Calculations on ScI3 (space group P6_3/m, hexagonal) (initial structure: P63) with r²SCAN+D3(BJ) yield an energy relative to the P63/m phase of 0.00 meV atom⁻¹.